Q: What does r2SCAN+U and HSE06 give for YCrSeO6 (P-31c)?
A: The band center of the strongest IR absorption is 489 cm^-1, the intensity of the strongest IR band is 2949 km/mol, the total integrated IR intensity is 7028 km/mol and the highest polar LO phonon frequency is 759 cm^-1.

Task: estimate the r²SCAN result for Gd2CBr (P63/mmc, hexagonal).
Answer: one-dimensional r.m.s. amplitude of vibration of gadolinium atoms at 0 K 0.033 Å, one-dimensional r.m.s. amplitude of vibration of carbon atoms at 0 K 0.063 Å and one-dimensional r.m.s. amplitude of vibration of bromine atoms at 0 K 0.045 Å